Simulation summary

1. monoclinic Tc2LaGe2 (C2/m, monoclinic): phonons alone in r2SCAN, at 300 K electronic mean free path ℓ at T = 300 K calculated with r²SCAN 3.5 nm
2. tetragonal Ni2ErSi2 (I4/mmm, tetragonal): phonons alone in r2SCAN, at 300 K electronic mean free path ℓ at T = 300 K calculated with r²SCAN 6.9 nm
3. Hf2Zr2C3 (C2/c): phonons alone in r2SCAN, at 300 K electronic mean free path ℓ at T = 300 K calculated with r²SCAN 11.3 nm
4. tetragonal In2Au2Cs (I4/mmm, tetragonal): phonons alone in r2SCAN, at 300 K electronic mean free path ℓ at T = 300 K calculated with r²SCAN 4.8 nm